DFT results

Calculations on NaAcPb2S4 (Cccm) with BEEF-vdW (remark: doubtful: it includes the strain energy of another functional's geometry) yield an E_form of -1.28 eV/atom. With LDA, we obtain for orthorhombic CGa4O4 (#36) a conduction-band effective mass of 0.27 m_0. Calculations on rhombohedral Al3BGaP5 (#160) (+1% biaxial strain in the (10-10) plane) with evGW0@r2SCAN yield a calculated electronic band gap of 2.01 eV. With r2SCAN, we obtain for cubic perovskite LaO3Ti a density of states within about 0.2 eV of the Fermi energy of 0.414 states/eV per atom.